GaN:Ba by HSE06 momentum matrix elements and transition energies => radiative electron-capture coefficient C$_{n}$ 0.127 10⁻¹³ cm³/s